Computed values

r2SCAN + Landauer transport run on manganese at a Σ5 (001) twist grain boundary in face-centered cubic copper, taking the place of copper atoms, 3.13 solute atoms per square nanometre (remark: this method missed its lab check on pure metals' clean boundaries; what a magnetic solute adds depends strongly on the functional; may not be converged) finished: specific resistance of the spin-up channel = 0.321 fΩ m², specific resistance for spin-down electrons = 0.620 fΩ m²